DFT results

We ran HSE06 (partly with r²SCAN force constants) + T-matrix and Boltzmann transport on Fe_{i} in zincite (OZn) (charge +2, 4 unpaired electrons, no free-carrier scattering, 1e20 defects/cm³, averaged over directions) (remark: the same calculation in r2SCAN missed its lab check on dopants that give free carriers; the defect's scattering is probably a little low; leaves out scattering by the defect's spin or reorientation) and found that its κph at T = 200 K is 39.8 W/(m·K), its κph at T = 400 K is 22.2 W/(m·K) and its κph at T = 600 K is 15.3 W/(m·K).
When the reaction Si-O + H2S → Si-SH + H-O of one molecule with one Si-O bond in OSG network (SiCOH) of composition Si22C22O33H66 with as many CH3 groups as silicon atoms (at one 1.61 Å bond picked as typical, with the attacked Si bonded to 3 O and 1 C, and the leaving O to 2 Si at an angle of 149° to the bond) is calculated with transition-state theory on r²SCAN+rVV10 (remark: not checked against measurements; the glass is a bond-switching model; rough, as the saddle's unstable mode wasn't resolved; a higher saddle may lie on the way; no tunnelling or back reaction), the log10 of the frequency factor in s⁻¹ at 25 °C, zero-point term included is 9.6, the log10(k/s⁻¹) at 400 °C, with the molecule already next to the bond is -6.6, the common logarithm of the rate per bond in s⁻¹ at sorption equilibrium with 1 bar of gas at 400 °C is -9.7, the log10 of the frequency factor in s⁻¹ at 400 °C, zero-point term included is 10.0, the log10(k/s⁻¹) at 900 °C, with the molecule already next to the bond is 0.7 and the common logarithm of the rate per bond in s⁻¹ at sorption equilibrium with 1 bar of gas at 900 °C is -3.4.
We ran r²SCAN+rVV10//rev-vdW-DF2 on NO adsorbed on Ru(0001) precovered with 2.9 CH2CHCH2 per nm² (1.02 nm² cell) (remark: the same calculation in rev-vdW-DF2 missed its lab check on clean surfaces) and found that its E_ads (negative if bound) is -3.12 eV and its weakening of adsorption relative to the clean surface (positive if weaker) is -0.22 eV.
We ran GGA-PBEsol on the band of the O-C stretch of CH bonded to two C and O (mixed with the rock of CH3 bonded to C; the higher in wavenumber of 2 such; one mode per cell) at the reacting site after the step O-SiMe3* + [AlMe2(OiPr)]2 → O-Al2Me3(OiPr)2* + SiMe4 (earlier: SiMe3(NMe2) binds at O-H and loses NMe2 as HNMe2) on SiO2(101) (α-cristobalite, 4.9 single silanols/nm²) (1.6 nm² cell) (remark: not checked against measurements; the product may have lower forms) and found that its absolute IR intensity A per cell (E-field perpendicular to the surface) is 8.3 km/mol.